r2SCAN run on Sr4Ca2Hf3O10S2 in P21/c, (100) facet finished: γ_surf = 0.46 J/m^2